First-principles data

crystal; symmetry; functional; calculated energy gap [eV]
RuRhZnSn; F-43m, no. 216; hybrid DFT (HSE06); 0.00